Calculated properties

| compound | system | theory | remark | segregation energy from a substitutional site in bulk Au (negative if bound) [eV] |
|---|---|---|---|---|
| Cl-doped Σ11 (113)[1-10] symmetric tilt grain boundary in fcc Au | most open Au substitutional site, solute coverage 1/0.71 nm⁻² | r²SCAN | this method missed its lab check | -0.22 |